- tetragonal AlSbO4 [I41md]: r2SCAN ΔE_f -2.31 eV atom⁻¹
- orthorhombic AlTlSi2As4 [Ima2]: r2SCAN+rVV10 ΔE_f -0.07 eV atom⁻¹
- tetragonal InZrF7 (indium zirconium fluoride) [P42nm]: r2SCAN ΔE_f -3.47 eV atom⁻¹
- ReB2 [P63/mmc]: r2SCAN ΔE_f -0.11 eV atom⁻¹
- tetragonal Pd-Cu-Zn compound PdCuZn2 [P4/mmm]: r2SCAN ΔE_f -0.33 eV atom⁻¹
- cubic Ac2ZnTiO6 (actinium zinc titanium oxide) [Fm-3m]: r2SCANh ΔE_f -3.29 eV atom⁻¹
- tetragonal CsSn2I5 (cesium tin iodide) [I4/mcm]: r2SCAN+rVV10 ΔE_f -0.86 eV atom⁻¹
- Rh3AsTe3 [Cm], no spin: r2SCAN ΔE_f -0.41 eV atom⁻¹
- B19 PtMo: PBE ΔE_f -0.33 eV atom⁻¹
- tetragonal Cs3Li2F5 (cesium lithium fluoride) [I4/mmm]: r2SCAN ΔE_f -2.94 eV atom⁻¹
- monoclinic Ag3RhBr6 (silver rhodium bromide) [P21/c]: r2SCAN ΔE_f -0.47 eV atom⁻¹
- LiCu2I3 [P3m1]: r2SCAN+rVV10 ΔE_f -0.55 eV atom⁻¹
- orthorhombic BaNiGe (barium nickel germanide) [Pnma]: r2SCAN ΔE_f -0.50 eV atom⁻¹
- Ir2ZnB2 [I4/mmm]: r2SCAN ΔE_f -0.22 eV atom⁻¹
- monoclinic LaCuTe2 (lanthanum copper telluride) [P21/c]: r2SCAN ΔE_f -1.19 eV atom⁻¹
- cubic Mg-Ni-Sn compound MgNi2Sn [Fm-3m]: r2SCAN ΔE_f -0.23 eV atom⁻¹
- orthorhombic Zn2GeO4 [Imma]: r2SCAN ΔE_f -1.73 eV atom⁻¹
- hexagonal CuNbTe2 (copper niobium telluride) [P63mc]: r2SCAN+rVV10 ΔE_f -0.33 eV atom⁻¹
- IrPTe [Pca21]: HSE06+D3 ΔE_f -0.77 eV atom⁻¹
- tetragonal Rh2BaB2H [I4mm]: r2SCAN ΔE_f -0.57 eV atom⁻¹
- cubic Cs-Ba-Pt compound CsBaPt4 [F-43m]: PBE ΔE_f -0.39 eV atom⁻¹
- cubic AgTlCs2Cl6: r2SCAN+rVV10 ΔE_f -1.55 eV atom⁻¹
- LuMg2 [P4/nmm]: PBE ΔE_f -0.03 eV atom⁻¹
- rhombohedral AgTi2TaS6 (silver titanium tantalum sulfide) [R-3]: r2SCAN+rVV10 ΔE_f -1.25 eV atom⁻¹